With DFT-r2SCAN, we obtain for an O atom (neighbours Zn at 1.97 Å (which has 4 O), In at 2.14 Å (3 O), In at 2.19 Å (6 O), In at 2.25 Å (5 O); 2.92 Å from the defect) at an O vacancy holding one H (charge 0; as H on metal; the missing O was bonded to 2 In and 2 Zn; nearest metals Zn at 1.8 Å, Zn at 2.0 Å, Ga at 3.3 Å, In at 3.3 Å and In at 3.4 Å) in InGaZnO4 (amorphous, low density, 5.24 g/cm³) (remark: a learned potential made the glass; it may ionize in a larger cell; this form is never the stable one in HSE06) a net s spin on the atom (in its PAW sphere) of 0.012 electrons and a net p spin on the atom (in its PAW sphere) of 0.086 electrons.